Computed values

* Ga₂SiO₅ [Cmcm]: DFT-r2SCAN ρ 5.104 g/cm3, nearest-neighbor distance averaged over all atoms 1.807 Å, unit cell dimension a 3.566 Å, lattice parameter b 9.678 Å, length of lattice vector c 9.333 Å, Si-site bond length averaged over the 6 nearest neighbours 1.799 Å
* NbPtGa [P-62m]: DFT-r2SCAN ρ 12.34 g/cm3, nearest-neighbor distance averaged over all atoms 2.674 Å, unit cell dimension a 7.439 Å, length of lattice vector c 3.013 Å, Ga-site bond length averaged over the 12 nearest neighbours 2.850 Å
* ordered KCuS₀.₅Te₀.₅ [Amm2]: DFT-HSE06 ρ 3.126 g/cm3, nearest-neighbor distance averaged over all atoms 2.603 Å, unit cell dimension a 5.091 Å, lattice parameter b 5.042 Å, length of lattice vector c 15.11 Å, K-site bond length averaged over the 9 nearest neighbours 3.587 Å
* FePtO4 [Imm2]: DFT-PBEsol ρ 8.977 g/cm3, nearest-neighbor distance averaged over all atoms 1.876 Å, unit cell dimension a 6.226 Å, lattice parameter b 6.226 Å, length of lattice vector c 6.011 Å, Pt-site bond length averaged over the 6 nearest neighbours 1.965 Å
* CrRh₂Ni₉ [P4/mmm]: DFT-PBEsol ρ 9.876 g/cm3, nearest-neighbor distance averaged over all atoms 2.473 Å, unit cell dimension a 3.532 Å, length of lattice vector c 10.59 Å, Rh-site bond length averaged over the 12 nearest neighbours 2.514 Å
* Ti3TaCo4Si4 [Pmm2]: DFT-PBEsol ρ 7.325 g/cm3, nearest-neighbor distance averaged over all atoms 2.495 Å, unit cell dimension a 3.350 Å, lattice parameter b 3.738 Å, length of lattice vector c 12.18 Å, Si-site bond length averaged over the 12 nearest neighbours 2.662 Å
* Mg6S5Se [R3m]: DFT-r2SCAN ρ 2.302 g/cm3, nearest-neighbor distance averaged over all atoms 2.456 Å, unit cell dimension a 4.037 Å, length of lattice vector c 59.06 Å, Mg-site bond length averaged over the 4 nearest neighbours 2.469 Å
* CsAgF₆ [R-3]: DFT-HSE06 ρ 3.843 g/cm3, nearest-neighbor distance averaged over all atoms 2.041 Å, unit cell dimension a 8.081 Å, length of lattice vector c 8.131 Å, Ag-site bond length averaged over the 6 nearest neighbours 1.876 Å
* RhPt₅Cu₄ [P4/mmm]: DFT-r2SCAN ρ 16.17 g/cm3, nearest-neighbor distance averaged over all atoms 2.651 Å, unit cell dimension a 2.741 Å, length of lattice vector c 18.21 Å, Rh-site bond length averaged over the 12 nearest neighbours 2.729 Å
* MnFe2PdNi2 [Pmmm]: DFT-PBEsol (remark: not the ground state) ρ 9.271 g/cm3, nearest-neighbor distance averaged over all atoms 2.459 Å, unit cell dimension a 2.558 Å, lattice parameter b 3.579 Å, length of lattice vector c 7.639 Å, Pd-site bond length averaged over the 12 nearest neighbours 2.594 Å
* Ta₃MgN [Cmcm]: DFT-r2SCAN ρ 12.41 g/cm3, nearest-neighbor distance averaged over all atoms 2.275 Å, unit cell dimension a 2.964 Å, lattice parameter b 11.29 Å, length of lattice vector c 9.295 Å, Mg-site bond length averaged over the 8 nearest neighbours 2.928 Å
* La6GdSe8 [Fm-3m]: DFT-PBEsol ρ 6.260 g/cm3, nearest-neighbor distance averaged over all atoms 2.962 Å, unit cell dimension a 11.98 Å, Gd-site bond length averaged over the 6 nearest neighbours 2.923 Å
* Li₇Al₃ [C2/m]: DFT-r2SCAN ρ 1.341 g/cm3, nearest-neighbor distance averaged over all atoms 2.675 Å, unit cell dimension a 12.93 Å, lattice parameter b 4.584 Å, length of lattice vector c 5.542 Å, conventional-cell β 102.4 deg
* ordered TiS₁.₅Se₀.₅ [C2/m]: rev-vdW-DF2 ρ 3.854 g/cm3, nearest-neighbor distance averaged over all atoms 2.426 Å, unit cell dimension a 12.98 Å, lattice parameter b 3.412 Å, length of lattice vector c 11.84 Å, conventional-cell β 117.0 deg
* Sc₄CoPt₂Pd [R-3m]: DFT-r2SCAN ρ 8.901 g/cm3, nearest-neighbor distance averaged over all atoms 2.755 Å, unit cell dimension a 4.595 Å, length of lattice vector c 22.51 Å, Co-site bond length averaged over the 8 nearest neighbours 2.783 Å
* K₃TaSe₃Te [Cmc2₁]: DFT-HSE06 ρ 3.897 g/cm3, nearest-neighbor distance averaged over all atoms 2.770 Å, unit cell dimension a 10.66 Å, lattice parameter b 12.56 Å, length of lattice vector c 8.437 Å, mean distance between the K site and its first-shell neighbors 3.690 Å